bare Mo(110) versus 4H-SiC(0001), with one H on each top Si atom, initial uptake of bis(ethylbenzene)molybdenum with no inhibitor, precursor at 10 Pa by transition-state theory on rev-vdW-DF2//r2SCAN+rVV10 (no better than guessing on published processes) (remark: this method missed its lab check on sticking probabilities; first steps on ideal surfaces, not a film's selectivity; this approach missed its lab check on selectivity; uptake on H-terminated SiC may be too low; uptake on Mo(110) may be too high) => log₁₀ of the Mo(110)-to-H-terminated SiC uptake rate ratio at 150 °C 23.6, log₁₀ of the Mo(110)-to-H-terminated SiC uptake rate ratio at 250 °C 20.0, log₁₀ of the Mo(110)-to-H-terminated SiC uptake rate ratio at 350 °C 17.5